Computed values

ullmannite-type PdSbSe (r2SCAN-optimized geometry) was studied in r2SCAN + Boltzmann transport with a constant mean free path (remark: not checked against measurements), where its transverse orbital magnetoresistance Δρ/ρ at Bλ = 100 T nm (averaged over three axes) equals 1.8 %, its transverse orbital magnetoresistance Δρ/ρ at Bλ = 1000 T nm (averaged over three axes) equals 60 %, its orbital LMR at B × MFP = 100 T nm (mean of three axes) equals 0.86 % and its orbital LMR at B × MFP = 1000 T nm (mean of three axes) equals 24 %.
Within LAK + Boltzmann transport with a constant mean free path, rhombohedral magnesium nickel silicide (Mg2Ni3Si) in R-3m (r2SCAN-optimized geometry) (remark: not checked against measurements) is found to have a transverse orbital magnetoresistance Δρ/ρ at Bλ = 100 T nm (averaged over three axes) of 1.8 %, a transverse orbital magnetoresistance Δρ/ρ at Bλ = 1000 T nm (averaged over three axes) of 63 %, an orbital LMR at B × MFP = 100 T nm (mean of three axes) of 1.0 % and an orbital LMR at B × MFP = 1000 T nm (mean of three axes) of 33 %.
Within LAK + Boltzmann transport with a constant mean free path, orthorhombic Y-Tl compound Y3Tl5 in Cmcm (geometry optimized at the r²SCAN level, axis convention b < a < c) (remark: not checked against measurements) is found to have a transverse orbital magnetoresistance Δρ/ρ at Bλ = 100 T nm (averaged over three axes) of 4.9 %, a transverse orbital magnetoresistance Δρ/ρ at Bλ = 1000 T nm (averaged over three axes) of 79 %, an orbital LMR at B × MFP = 100 T nm (mean of three axes) of 2.1 % and an orbital LMR at B × MFP = 1000 T nm (mean of three axes) of 24 %.
Within HSE06 + Boltzmann transport with a constant mean free path, cubic Y-Pt compound YPt2 in Fd-3m (r2SCAN-optimized geometry) (remark: not checked against measurements) is found to have a transverse orbital magnetoresistance Δρ/ρ at Bλ = 100 T nm (averaged over three axes) of 1.2 %, a transverse orbital magnetoresistance Δρ/ρ at Bλ = 1000 T nm (averaged over three axes) of 53 %, an orbital LMR at B × MFP = 100 T nm (mean of three axes) of 0.46 % and an orbital LMR at B × MFP = 1000 T nm (mean of three axes) of 11 %.
Within PBEsol + Boltzmann transport with a constant mean free path, tetragonal yttrium telluride (YTe2) in P4/nmm (r2SCAN-optimized geometry) (remark: not checked against measurements; without dispersion, so weakly bound layers or chains may lie too far apart) is found to have a transverse orbital magnetoresistance Δρ/ρ at Bλ = 100 T nm (averaged over three axes) of 0.89 %, a transverse orbital magnetoresistance Δρ/ρ at Bλ = 1000 T nm (averaged over three axes) of 44 %, an orbital LMR at B × MFP = 100 T nm (mean of three axes) of 0.071 % and an orbital LMR at B × MFP = 1000 T nm (mean of three axes) of 0.83 %.
Within r2SCAN + Boltzmann transport with a constant mean free path, orthorhombic Ca-Mg-Pd compound Ca2MgPd2 in Immm (r²SCAN geometry, a < b < c setting) (remark: not checked against measurements) is found to have a transverse orbital magnetoresistance Δρ/ρ at Bλ = 100 T nm (averaged over three axes) of 1.4 %, a transverse orbital magnetoresistance Δρ/ρ at Bλ = 1000 T nm (averaged over three axes) of 33 %, an orbital LMR at B × MFP = 100 T nm (mean of three axes) of 0.76 % and an orbital LMR at B × MFP = 1000 T nm (mean of three axes) of 15 %.
Within HSE06 + Boltzmann transport with a constant mean free path, rhombohedral molybdenum telluride (Mo3Te4) in R-3 (r2SCAN-optimized geometry) (remark: not checked against measurements; its Fermi surface is small, so slight doping could change this greatly; this method found a gap on its coarse mesh, which may be false) is found to have a transverse orbital magnetoresistance Δρ/ρ at Bλ = 100 T nm (averaged over three axes) of 8.9 %, a transverse orbital magnetoresistance Δρ/ρ at Bλ = 1000 T nm (averaged over three axes) of 180 %, an orbital LMR at B × MFP = 100 T nm (mean of three axes) of 4.9 % and an orbital LMR at B × MFP = 1000 T nm (mean of three axes) of 73 %.
Within HSE06 + Boltzmann transport with a constant mean free path, Pd5Ga3 in Pbam (r2SCAN structure, axes c < a < b) (remark: not checked against measurements) is found to have a transverse orbital magnetoresistance Δρ/ρ at Bλ = 100 T nm (averaged over three axes) of 2.2 %, a transverse orbital magnetoresistance Δρ/ρ at Bλ = 1000 T nm (averaged over three axes) of 48 %, an orbital LMR at B × MFP = 100 T nm (mean of three axes) of 1.4 % and an orbital LMR at B × MFP = 1000 T nm (mean of three axes) of 21 %.